Calculated properties

Formula & Symmetry & Theory & Remark & Result \\
\hline
NbCsS$_{2}$ & P$\bar{6}$m2 & PBEsol & - & Hill shear modulus 47.57 GPa; Young's modulus E in the Hill approximation 118.0 GPa; C$_{11}$ 140.1 GPa; C$_{12}$ 49.68 GPa; C$_{13}$ 30.61 GPa; C$_{33}$ 180.5 GPa \\
Nb$_{2}$HfC$_{3}$ & P$\bar{3}$m1 & MACE-MPA-0 (machine-learned potential) & - & Hill shear modulus 78.86 GPa; Young's modulus E in the Hill approximation 217.5 GPa; ν$_{H}$ 0.379; v$_{L}$ (polycrystal) 7.023 km s⁻¹; aggregate shear-wave velocity V$_{S}$ 3.101 km s⁻¹; Debye temperature (elastic) 437.5 K \\
CdThNAs & R$\bar{3}$m & SevenNet-0+D3(BJ) (machine-learned potential) & - & Hill shear modulus 32.07 GPa; Young's modulus E in the Hill approximation 86.26 GPa; C$_{11}$ 135.0 GPa; C$_{12}$ 78.68 GPa; C$_{13}$ 68.38 GPa; C$_{33}$ 133.6 GPa \\
Cu2HgIn2Se3S2 & Cm & PBEsol & - & Hill shear modulus 21.63 GPa; Young's modulus E in the Hill approximation 58.37 GPa; frequency of the highest optical mode at Γ in the computed cell 312.3 1/cm; ΔE$_{mix}$ vs. Cm Cu$_{2}$HgIn$_{2}$S$_{5}$ and Cm Cu$_{2}$HgIn$_{2}$Se$_{5}$ 0.187 meV/atom; ν$_{H}$ 0.349; v$_{L}$ (polycrystal) 3.922 km s⁻¹ \\
Os$_{2}$YP$_{2}$ & I4/mmm & PET-OMat-S (machine-learned potential) & - & Hill shear modulus 101.2 GPa; Young's modulus E in the Hill approximation 253.1 GPa; C$_{11}$ 339.8 GPa; C$_{12}$ 132.2 GPa; C$_{13}$ 83.75 GPa; C$_{33}$ 265.0 GPa \\
HfCu4Zn & F-43m & PET-OMat-S (machine-learned potential) & - & Hill shear modulus 56.40 GPa; Young's modulus E in the Hill approximation 148.2 GPa; C$_{11}$ 183.3 GPa; C$_{12}$ 107.1 GPa; C$_{44}$ 73.33 GPa; ν$_{H}$ 0.314 \\
Ir$_{2}$CoTa & I$\bar{4}$m2 & MACE-MPA-0 (machine-learned potential) & - & Hill shear modulus 143.8 GPa; Young's modulus E in the Hill approximation 367.6 GPa; C$_{11}$ 426.9 GPa; C$_{12}$ 235.0 GPa; C$_{13}$ 188.6 GPa; C$_{33}$ 414.4 GPa \\
ordered Mg$_{0.5}$Hg$_{0.5}$Se$_{0.75}$Te$_{0.25}$ & R3m & PET-OMAD-S (machine-learned potential) & - & Hill shear modulus 12.52 GPa; Young's modulus E in the Hill approximation 34.30 GPa; C$_{11}$ 65.98 GPa; C$_{12}$ 36.83 GPa; C$_{13}$ 29.99 GPa; C$_{33}$ 69.09 GPa \\
Au$_{2}$RbCs$_{3}$HCl & Pm & PBEsol & - & Hill shear modulus 5.31 GPa; Young's modulus E in the Hill approximation 13.76 GPa; frequency of the highest optical mode at Γ in the computed cell 458.8 1/cm; ΔE$_{mix}$ vs. P2/m Cs$_{4}$Au$_{2}$HCl and P2/m Rb$_{4}$Au$_{2}$HCl 4.016 meV/atom; ν$_{H}$ 0.296; v$_{L}$ (polycrystal) 1.958 km s⁻¹ \\
Mo$_{7}$NbC$_{4}$ & P3m1 & PET-MAD-S 1.6 (machine-learned potential) & - & Hill shear modulus 103.0 GPa; Young's modulus E in the Hill approximation 272.0 GPa; frequency of the highest optical mode at Γ in the computed cell 668.3 1/cm; ΔE$_{mix}$ vs. P$\bar{3}$m1 Mo$_{2}$C and P$\bar{3}$m1 Nb$_{2}$C -7.909 meV/atom; ν$_{H}$ 0.321; v$_{L}$ (polycrystal) 6.647 km s⁻¹ \\
Mg$_{2}$GeS$_{4}$ & Fd$\bar{3}$m & SevenNet-0+D3(BJ) (machine-learned potential) & - & Hill shear modulus 29.88 GPa; Young's modulus E in the Hill approximation 79.55 GPa; C$_{11}$ 109.2 GPa; C$_{12}$ 63.14 GPa; C$_{44}$ 35.57 GPa; ν$_{H}$ 0.331 \\
Al$_{5}$Ni$_{4}$Rh & P4/mmm & PET-OMat-S (machine-learned potential) & - & Hill shear modulus 77.51 GPa; Young's modulus E in the Hill approximation 200.8 GPa; C$_{11}$ 224.9 GPa; C$_{12}$ 128.8 GPa; C$_{13}$ 138.0 GPa; C$_{33}$ 213.1 GPa \\
KCd4Sb3 & P4/mmm & MACE-MPA-0 (machine-learned potential) & - & Hill shear modulus 2.68 GPa; Young's modulus E in the Hill approximation 7.72 GPa; C$_{11}$ 39.75 GPa; C$_{12}$ 11.86 GPa; C$_{13}$ 15.79 GPa; C$_{33}$ 26.20 GPa \\
ordered Hf$_{0.5}$Ti$_{0.5}$Ir$_{2}$Zn & P4/mmm & PET-OMat-S (machine-learned potential) & - & Hill shear modulus 88.82 GPa; Young's modulus E in the Hill approximation 233.7 GPa; C$_{11}$ 346.6 GPa; C$_{12}$ 108.7 GPa; C$_{13}$ 175.9 GPa; C$_{33}$ 283.7 GPa \\
CuYOTe & P4/nmm & SevenNet-0 (machine-learned potential) & - & Hill shear modulus 22.81 GPa; Young's modulus E in the Hill approximation 62.54 GPa; C$_{11}$ 139.2 GPa; C$_{12}$ 65.70 GPa; C$_{13}$ 56.14 GPa; C$_{33}$ 103.1 GPa \\
CdCaBaSb$_{2}$ & Cmc2$_{1}$ & PET-MAD-S 1.6 (machine-learned potential) & - & Hill shear modulus 24.24 GPa; Young's modulus E in the Hill approximation 59.25 GPa; ν$_{H}$ 0.222; v$_{L}$ (polycrystal) 3.568 km s⁻¹; aggregate shear-wave velocity V$_{S}$ 2.132 km s⁻¹; Debye temperature (elastic) 218.5 K \\
AlAuSeS & Pma2 & PET-OMat-S+D3(BJ) (machine-learned potential) & - & Hill shear modulus 15.24 GPa; Young's modulus E in the Hill approximation 38.39 GPa; frequency of the highest optical mode at Γ in the computed cell 476.9 1/cm; ΔE$_{mix}$ vs. Pccm AuAlS$_{2}$ and Pccm AuAlSe$_{2}$ 1.020 meV/atom; ν$_{H}$ 0.260 \\
Mo$_{4}$NbTi & P$\bar{3}$m1 & PET-OMat-S (machine-learned potential) & - & Hill shear modulus 59.36 GPa; Young's modulus E in the Hill approximation 162.8 GPa; C$_{11}$ 292.2 GPa; C$_{12}$ 165.7 GPa; C$_{13}$ 184.1 GPa; C$_{33}$ 247.7 GPa \\
ReCaBr$_{5}$Cl & P1 & rVV10 & not the ground state & Hill shear modulus 6.82 GPa; Young's modulus E in the Hill approximation 17.80 GPa; largest local magnetic moment (spin contribution) 1.996 μ_B; ν$_{H}$ 0.305 \\
ordered Zn$_{0.8}$Hg$_{0.2}$O & I4/m & MACE-MPA-0 (machine-learned potential) & - & Hill shear modulus 40.51 GPa; Young's modulus E in the Hill approximation 110.6 GPa; C$_{11}$ 162.1 GPa; C$_{12}$ 107.4 GPa; C$_{13}$ 127.9 GPa; C$_{33}$ 202.0 GPa \\
Ta3Nb3Ir2 & Pmm2 & SevenNet-0 (machine-learned potential) & - & Hill shear modulus 48.86 GPa; Young's modulus E in the Hill approximation 136.5 GPa; ν$_{H}$ 0.397; v$_{L}$ (polycrystal) 4.460 km s⁻¹; aggregate shear-wave velocity V$_{S}$ 1.843 km s⁻¹; Debye temperature (elastic) 239.6 K \\
Mo$_{3}$AsP$_{2}$ & P$\bar{6}$2c & PET-OMat-S (machine-learned potential) & - & Hill shear modulus 130.5 GPa; Young's modulus E in the Hill approximation 322.1 GPa; frequency of the highest optical mode at Γ in the computed cell 418.1 1/cm; ΔE$_{mix}$ vs. P$\bar{6}$m2 MoP and P$\bar{6}$m2 MoAs 16.79 meV/atom; ν$_{H}$ 0.234; v$_{L}$ (polycrystal) 6.949 km s⁻¹ \\
WZr3C4 & Amm2 & PET-OMAD-S (machine-learned potential) & - & Hill shear modulus 50.92 GPa; Young's modulus E in the Hill approximation 139.0 GPa; ν$_{H}$ 0.365; v$_{L}$ (polycrystal) 5.871 km s⁻¹; aggregate shear-wave velocity V$_{S}$ 2.706 km s⁻¹; Debye temperature (elastic) 367.3 K \\
ordered HgS$_{0.75}$Te$_{0.25}$ & Pmn2$_{1}$ & PBEsol & - & Hill shear modulus 14.30 GPa; Young's modulus E in the Hill approximation 39.42 GPa; frequency of the highest optical mode at Γ in the computed cell 269.3 1/cm; ν$_{H}$ 0.378; v$_{L}$ (polycrystal) 3.066 km s⁻¹; aggregate shear-wave velocity V$_{S}$ 1.357 km s⁻¹ \\